{"formula": "CoFr3F7", "sg": "Pbam", "xc": "r2SCAN+U", "magnetisation [T]": 0.051}
{"formula": "Rh5NiMn6", "sg": "Immm", "xc": "r²SCAN", "magnetisation [T]": 1.83, "spin polarisation at Fermi level [%]": 65}
{"formula": "Co8NbZr3", "sg": "R3m", "xc": "r²SCAN", "magnetisation [T]": 0.67, "spin polarisation at Fermi level [%]": 32}
{"formula": "La2ScInO", "sg": "P4/mmm", "xc": "r²SCAN", "magnetisation [T]": 0.061, "spin polarisation at Fermi level [%]": -35}